Calculated properties

When trimethoxy(propyl)silane adsorbed on amorphous TiO2 with 4.1 OH per nm² (1.46 nm² cell) is calculated with r2SCAN+rVV10 (remark: one patch of a glass that a learned potential made), the closest O···Ti contact, O of the molecule to Ti of the surface is 2.36 Å, the closest O···H contact, O of the molecule to H of the surface is 1.58 Å and the net QTAIM (Bader) charge of the adsorbed species is 0.09 e. When phenol adsorbed on bare TiN(100) (1.16 nm² cell) is calculated with r2SCAN+rVV10, the closest O···Ti contact, O of the molecule to Ti of the surface is 2.41 Å, the closest H···N contact, H of the molecule to N of the surface is 2.14 Å and the net QTAIM (Bader) charge of the adsorbed species is -0.08 e.